Calculations on a 2D sheet of Bi2Te3 (under an in-plane biaxial strain of +2%) with SevenNet-l3i5 (machine-learned potential) yield a lowest optical-branch frequency at the BZ center (negative for an imaginary mode) of 28.81 cm-1. With PBE+D4, we obtain for S (P3121) (+2.4% biaxial strain in the (11-20) plane) a lowest optical-branch frequency at the BZ center (negative for an imaginary mode) of 140.7 cm-1. With PBE, we obtain for rhombohedral KS2Y (R-3m) a lowest optical-branch frequency at the BZ center (negative for an imaginary mode) of 99.56 cm-1, a mean electronic dielectric constant ε∞ of 4.783, a directionally averaged long-wavelength refractive index of 2.187 and a refractive index difference ne − no of -0.284. With PBEsol, we obtain for tetragonal CMnY (P4/nmm) a lowest optical-branch frequency at the BZ center (negative for an imaginary mode) of 99.91 cm-1.